Calculations on the reaction Al-O-H* + Zr(NMe2)4 → Al-O-Zr(NMe2)3* + HNMe2 (next cycle's ligand exchange; following O-H* + AlMe3 → O-AlMe2* + CH4 and then O-AlMe2* + H2O → O-AlMe(OH)* + CH4 and then O-AlMe(OH)* + H2O → O-Al(OH)2* + CH4; the grafted Al is bonded to one O and one OH of the surface) on hydroxylated α-cristobalite SiO<sub>2</sub>(101) (single silanols, 4.9 OH/nm²) (simulation cell of area 1.63 nm²) with rev-vdW-DF2//r2SCAN+rVV10 (remark: r2SCAN+rVV10 missed its lab check on barriers; a lower path may exist; other bonds change too; the starting surface has a lower form) yield a transition-state energy above the adsorbed reactants of 0.52 eV, a TS energy relative to isolated reactants of -1.54 eV, a reverse barrier from the adsorbed products of 1.24 eV and an overall energy barrier including desorption (largest rise from any state to a subsequent one) of 1.72 eV.
Calculations on the ligand transfer F* + Htfac → tfac* + HF (tfac = trifluoroacetylacetonate), which hands tfac to a top Hf atom (originally bonded to 5 F and 3 O) on HfO<sub>2</sub>(-111) (monoclinic, fluorinated surface, 18.3 F/nm²) (cell area 1.31 nm²) with r2SCAN+rVV10 (remark: this method missed its lab check on barriers; the barrier may be largely the molecule's release from another site; the starting site has a lower form; the surface is metastable, as it has a lower form) yield a ΔE‡ relative to the adsorbed state of 1.64 eV, a transition state energy with respect to the separated reactants of 0.53 eV and a reverse barrier from the adsorbed products of 0.06 eV.
Calculations on the etch step (*N)SiF3 + CH3F(g) → *N(CH3) + SiF4(g) (CH3F breaking the last Si-N back bond; once the site has reacted with 2 HF) on amorphous Si3N4 with 4.3 F and 4.3 NH per nm² (at the Si that starts bonded to F at 1.57, F at 1.58, F at 1.58 and N at 1.67 Å, whose 1.67 Å bond breaks, 1.16 nm² cell) with rev-vdW-DF2//r2SCAN+rVV10 (remark: r2SCAN+rVV10 missed its lab check on barriers; its edge-sharing tetrahedra may be unusually reactive; one patch of a glass that a learned potential made; one site of one small amorphous model; the surface is metastable, as it has a lower form) yield an intrinsic activation barrier (referenced to the adsorbed reactants) of 2.58 eV, a TS energy relative to isolated reactants of 2.17 eV and a reverse barrier from the adsorbed products of 3.11 eV.
With HSE06-D3(BJ)//r2SCAN+rVV10, we obtain for the ligand transfer O* + SOBr2 → O-SOBr* + Br*, which hands Br to a top Mg atom (originally bonded to 5 O) on bare MgO(100) surface (cell area 1.41 nm²) (remark: not checked against measurements; the ligand ends on another atom) a ΔE‡ relative to the adsorbed state of 0.56 eV, a transition state energy with respect to the separated reactants of -0.78 eV and a reverse barrier (from the adsorbed state) of 1.37 eV.
Calculations on the reaction Al(CH3)3(g) + H* → Al(CH3)2* + CH4(g) (exchange with a surface group; the molecule's C atom bonds to the surface group's H atom, and the rest of the molecule stays on the surface) at a surface In atom on H-precovered InN(0001) (fractional H surface coverage 0.75, slab supercell with 1.30 nm² surface area per side) with RPBE//r2SCAN+rVV10 (remark: not checked against measurements; a carrier lies partly on the slab's underside; the barrier may be largely the molecule's release from another site) yield a transition-state energy relative to the adsorbed state of 1.05 eV and an E<sub>TS</sub> relative to separated reactants of 0.89 eV.
Calculations on the reaction OH* + NH3 → NH2* + H2O (surface group's replacement) on bixbyite-structure In<sub>2</sub>O<sub>3</sub>(111) surface hydroxylated with 3.4 bridge-bonded OH per nm² (surface supercell of 1.78 nm²) with rev-vdW-DF2//r2SCAN+rVV10 (remark: not checked against measurements; the barrier may be largely the molecule's release from another site) yield a transition-state energy relative to the adsorbed state of 0.99 eV, an E<sub>TS</sub> relative to separated reactants of 0.00 eV, a reverse barrier from the adsorbed products of 0.49 eV and an overall energy barrier including desorption (largest rise from any state to a later one) of 1.25 eV.
With rev-vdW-DF2//r2SCAN+rVV10, we obtain for the reaction O-H* + O-Si(OH)3* → (O)2Si(OH)2* + H2O (condensation; following O-H* + SiCl4 → O-SiCl3* + HCl and then O-SiCl3* + H2O → O-SiCl2(OH)* + HCl and then O-SiCl2(OH)* + H2O → O-SiCl(OH)2* + HCl and then O-SiCl(OH)2* + H2O → O-Si(OH)3* + HCl; the grafted Si is bonded to one O of the surface) on hydroxylated α-Al2O3(0001), with 15.3 bridging OH per nm² (1.37 nm² cell) (remark: not checked against measurements) an activation energy of 1.22 eV, a reverse barrier from the adsorbed products of 0.57 eV and an overall energy barrier including desorption (largest rise from any state to a subsequent one) of 1.25 eV.
Calculations on the reaction CH3* + H* → CH4(g) (recombinative desorption) at two top atoms that face each other across a trough (Si-CH3 and Si-H) on otherwise H-terminated Si(110) (surface supercell of 1.25 nm²) with RPBE//r2SCAN+rVV10 (remark: r2SCAN+rVV10 missed its lab check on barriers) yield a forward barrier from the beginning of the reaction path of 2.80 eV and a reverse barrier from the adsorbed products of 1.22 eV.
With rev-vdW-DF2//r2SCAN+rVV10, we obtain for the etch step (*Ge)(*GeH)2Ge• + SF4(g) → (*Ge)(*GeH)2GeF + SF3(g) (the dangling bond taking F from SF4) on H-terminated Ge(110) (one H per surface Ge atom) (in-plane cell area of 1.36 nm²) (remark: r2SCAN+rVV10 missed its lab check on barriers; semilocal DFT tends to lower or remove radicals' barriers) an intrinsic activation barrier (referenced to the adsorbed reactants) of 0.33 eV, a TS energy relative to isolated reactants of -0.06 eV, a reverse barrier from the adsorbed products of 0.96 eV and an overall energy barrier (largest increase from any state to a subsequent one, including desorption) of 0.33 eV.
With r2SCAN+rVV10, we obtain for the etch step (*C)3Si• + FNO(g) → (*C)3SiF + NO(g) (the dangling bond taking F from FNO) on 4H-SiC(0001) with a single hydrogen atom chemisorbed on each first-layer Si atom (in-plane cell area of 0.98 nm²) (remark: this method missed its lab check on barriers; no saddle was found; on the hexagonally stacked one of this polytype's two terraces; semilocal DFT tends to lower or remove radicals' barriers) a forward barrier from the starting geometry of the path of 0.00 eV and an overall energy barrier (largest increase from any state to a subsequent one, including desorption) of 0.10 eV.
Calculations on the reaction AsH2C(CH3)3(g) → AsHC(CH3)3* + H* (dissociative adsorption; AsHC(CH3)3 goes to the Ge atom and H to the Sn atom) at neighbouring atoms of two dimers in one row (bare Ge and bare Sn) on 2×1 reconstruction of the clean Ge(001) surface (surface supercell of 2.56 nm²) with r2SCAN+rVV10 (remark: this method missed its lab check on barriers) yield a transition-state energy relative to the adsorbed state of 0.73 eV, an E<sub>TS</sub> relative to separated reactants of -0.52 eV and a reverse barrier height E<sub>b</sub>,rev of 0.72 eV.
Calculations on the etch step *ReF4 + *F → ReF5(g) (the Re is an adatom, and takes F from the terrace) on Re(0001) with 3.8 F per nm² on its terrace (1.05 nm² cell) with rev-vdW-DF2//r2SCAN+rVV10 (remark: not checked against measurements) yield an activation barrier of 0.88 eV and a reverse barrier from the adsorbed products of 0.03 eV.
With RPBE//r2SCAN+rVV10, we obtain for the reaction CH2* → CH* + H* (decomposition of an adsorbed fragment; the group's H moves to a surface Ge atom that is bonded to its site) bridging neighbouring atoms of two dimers in one row (Si and Si) on otherwise clean 2×1 surface of fully strained Si<sub>0.5</sub>Ge<sub>0.5</sub>(001) on Si, in-plane strain −2.0% (surface supercell of 2.36 nm²) (remark: r2SCAN+rVV10 missed its lab check on barriers; a state with two lone dangling bonds may have a lower, spin-polarized form; one random arrangement of the alloy; other bonds change too; the path was followed in a higher electronic state) an activation barrier of 2.09 eV.
Calculations on the reaction H2 → H* + H* (dissociative adsorption) on bare GaN(10-10) (0.99 nm² cell) with RPBE//r2SCAN+rVV10 (remark: r2SCAN+rVV10 missed its lab check on barriers) yield a transition-state energy relative to the adsorbed state of 0.16 eV, an E<sub>TS</sub> relative to separated reactants of 0.19 eV, a reverse barrier height E<sub>b</sub>,rev of 1.33 eV and an overall reaction barrier, maximum energy rise from any state to a subsequent state of 0.19 eV.
Calculations on the reaction SiH4(g) + H* → SiH3* + H2(g) (exchange with a surface group; the molecule's H atom bonds to the surface group's H atom, and the rest of the molecule stays on the surface) at a surface P atom on H-covered In<sub>0.5</sub>Ga<sub>0.5</sub>P(001)-2×2 (each dimer carrying one hydrogen atom, supercell area 1.28 nm²) with HSE06-D3(BJ)//r2SCAN+rVV10 (remark: not checked against measurements; one random arrangement of the alloy) yield a transition-state energy relative to the adsorbed state of 1.35 eV, an E<sub>TS</sub> relative to separated reactants of 0.96 eV and an overall energy barrier including desorption (largest rise from any state to a later one) of 1.35 eV.
Calculations on the reaction AlCH3(g) + H* → AlH(CH3)* (insertion in a surface bond) at a surface N atom on AlN (000-1) surface, H-covered (top layer 75% H-covered, surface cell of 1.00 nm²) with rev-vdW-DF2//r2SCAN+rVV10 (remark: not checked against measurements) yield a transition-state energy above the adsorbed reactants of 0.79 eV, a TS energy relative to isolated reactants of -0.72 eV and an energy barrier in the reverse direction of 2.00 eV.